Within r2SCAN, a NiCo(001) slab in I4_1/amd is found to have a work function φ of 4.63 eV.

The (110) surface of Ag3Pb2Si3P6 in I-43m was studied in r2SCAN+rVV10, where its work function φ equals 4.96 eV.

Within r2SCAN+rVV10, an Y3C(011) slab in Immm is found to have a work function φ of 3.12 eV.

an AgNa2Sb2(31-1) slab in C2/m was studied in r2SCAN+rVV10, where its work function φ equals 4.12 eV.

The (111) surface of MgZnSi in Cmmm was studied in r2SCAN, where its work function φ equals 4.74 eV.

Within r2SCAN, an Al2Y6N(111) slab in Fm-3m is found to have a work function φ of 3.56 eV.

Within r2SCAN, the (0001) surface of LiWN2 in P63/mmc is found to have a work function φ of 3.03 eV.

Within r2SCAN, the (111) surface of Pt5Ga3 in Cmmm is found to have a work function φ of 4.87 eV.

Within r2SCAN, the (001) surface of K2GeH2 in P-1 is found to have a work function φ of 2.46 eV.

The (111) surface of La3Co8 in Im-3m was studied in r2SCAN, where its work function φ equals 3.10 eV.

an Al5Y3Si(30-32) slab in P-62m was studied in PBEsol, where its work function φ equals 3.78 eV.

a W2Nb(105) slab in I4/mmm was studied in r2SCAN, where its work function φ equals 4.23 eV.